amorphous form of InGaZnO$_4$, O atom (bonded to 2 Ga and 1 Zn; 3.00 Å from the defect) at interstitial H (charge -1; as H on metal; nearest metals Ga at 1.7 Å, Zn at 1.7 Å, Zn at 2.8 Å, Ga at 3.1 Å and Zn at 3.2 Å)
functional: LAK on r2SCAN geometries
remark: such values missed their lab check; a learned potential made the glass; usually not the lowest form at this charge; the sign means little, as η is near 1
quadrupole coupling C_Q of ¹⁷O: -2.52 MHz